First-principles data

[ωB97M-V/SMD//B3LYP-D4] reaction in which H2O2 oxidizes the Si-Si bond of the silicon model cluster Si(SiH3)(OH)2-SiH3 in water, no further explicit waters, etchant at 1 mol/L, one-step oxidation (remark: this method missed its lab check; probably too high, as this functional overestimates saddles with a long O-O bond): gas-phase electronic component of the free-energy barrier at 25 °C = 90.6 kJ mol⁻¹, implicit solvation contribution to the free energy barrier at 25 °C = 1.2 kJ mol⁻¹, zero-point vibrational energy (ZPVE) contribution to the Gibbs energy of activation at 25 °C = 1.5 kJ mol⁻¹, thermal enthalpy correction to ΔG‡ (excluding ZPE) at 25 °C = -0.2 kJ mol⁻¹, −TΔS contribution to ΔG‡ at 25 °C = 41.9 kJ mol⁻¹